Compound & System & Functional & Remark & C 1s XPS binding energy referred to the vacuum level of the surface before adsorption and calibrated to a single measured peak [eV] \\
\hline
dried amorphous SiO₂ surface with strained, exposed Si and a free OH density of 1.4 nm⁻² & C atom (bonded to 3 H and Al; C-Al 1.95 Å) of intact adsorbed AlMe2(OiPr), surface coverage 0.69 nm⁻² & PBEsol ΔSCF on r²SCAN+rVV10 geometries & its lab check passed, but had no case like this; one small patch, and a learned potential made the glass; the surface is metastable, as it has a lower form; at best metastable, as a reacted form is lower & 289.64 \\